First-principles data

Formula; Space group; System; Functional; ε∞ (scissor-corrected to the HSE06 gap); Static dielectric constant ε0 with a scissor correction to the HSE06 gap
tetragonal ZnCN2 (zinc cyanamide); I-42d, no. 122; -; PBEsol, with the gap widened to HSE06's; 3.3; 6.6
NaInCl4; C2/m; -; PBEsol, with the gap widened to HSE06's; 2.8; 6.1
AgMg2AlTe4; I-42m; -; PBEsol, with the gap widened to HSE06's; 6.1; 8.2
defect chalcopyrite zinc gallium telluride; I-4, no. 82; -; PBEsol, with the gap widened to HSE06's; 8.7; 11.4
orthorhombic AlGa2N3; Imm2, no. 44; -; PBEsol, with the gap widened to HSE06's; 4.8; 9.1
Cs3Ag3As2; R-3m; -; PBEsol, with the gap widened to HSE06's; 6.5; 12.4
cubic Sc2CaSe4; Fd-3m, no. 227; -; PBEsol, with the gap widened to HSE06's; 5.8; 17.0
InGeO3; P-31m; -; PBEsol, with the gap widened to HSE06's; 3.8; 9.2
hexagonal NbNaS2; P63/mmc, no. 194; carriers: electrons; PBEsol, with the gap widened to HSE06's; 9.8; 11.7
defect chalcopyrite mercury gallium selenide; -; -; PBEsol, with the gap widened to HSE06's; 7.3; 12.1
orthorhombic ZnMgS2; Pna21, no. 33; carriers: electrons; PBEsol, with the gap widened to HSE06's; 4.3; 7.3
Ag2S; Cmcm; -; PBEsol, with the gap widened to HSE06's; 7.1; 9.2
tetragonal Al2CuAgTe4; I-4, no. 82; -; PBEsol, with the gap widened to HSE06's; 7.8; 9.5
tetragonal AlGaCu2Te4; I-4, no. 82; -; PBEsol, with the gap widened to HSE06's; 9.5; 11.2
hexagonal AgBaP; P63/mmc, no. 194; -; PBEsol, with the gap widened to HSE06's; 15.0; 29.8
zinc-blende boron phosphide; -; -; PBEsol, with the gap widened to HSE06's; 8.3; 8.4